First-principles data

1. tetragonal Zr<sub>2</sub>TaRh (#123), neutral Zr antisite on the Ta site, 32-atom host supercell: optPBE-vdW electronic density of states near the Fermi level (within about 0.4 eV) 0.928 states/eV per atom